First-principles data

Q: What does r²SCAN give for a neutral Sn-on-Ge antisite defect (site 5 of 6) in monoclinic Sn$_5$Ge$_6$C (Cm) (periodic cell with 36 atoms)?
A: The mean outward shift of the defect site's first shell of neighbours is 0.124 Å and the largest shift of a host atom is 0.134 Å.

Q: What does r²SCAN give for a neutral N vacancy defect (site 2 of 4) in triclinic Ga$_3$AlN$_2$Sb$_2$ (P1) (periodic cell with 32 atoms)?
A: The mean outward shift of the defect site's first shell of neighbours is -0.017 Å and the largest shift of a host atom is 0.406 Å.